{"compound": "F on N's site with added H near the interface of Al2O3 on GaN(0001)", "system": "6.2 Å into the GaN from interface 1, the Ga face, (0001), of GaN against Al2O3", "method": "DFT (r2SCAN)", "remark": "one site in one model; not checked against measurements", "binding energy of H relative to a free H atom (positive if bound), charge state +1 before and after binding [eV]": 2.70, "binding energy of H in the p-type limit (EF at the GaN VBM, free-atom reference, positive if bound) [eV]": 1.92, "binding energy relative to an isolated H atom with the Fermi level at midgap of GaN (positive = bound) [eV]": 1.64, "BE w.r.t. free H atom (positive = bound, EF at GaN CB edge) [eV]": 2.16}
{"compound": "H-decorated N dangling bond with two Si neighbours near the interface of Si3N4 on the polar surfaces of GaN", "system": "a-Si3N4/GaN(0001) Ga-face, interface 1, 5.3 Å into the a-Si3N4", "method": "hybrid DFT (HSE06)", "remark": "one site in one model; a lower structure may be missing; a form with H as a separate proton is probably lower; not checked against measurements", "binding energy of H relative to a free H atom (positive if bound), charge state 0 before and after binding [eV]": 4.46, "binding energy of H in the p-type limit (EF at the GaN VBM, free-atom reference, positive if bound) [eV]": 2.64}